First-principles data

| Compound | Space group | Method | Remark | ΔH_mix relative to Cd4SSe2Te (Amm2) and Zn4SSe2Te (Amm2) [meV atom⁻¹] |
|---|---|---|---|---|
| Cd3Zn5S2Se4Te2 | Cm | LDA | doubtful: it includes the strain energy of another functional's geometry | 17.86 |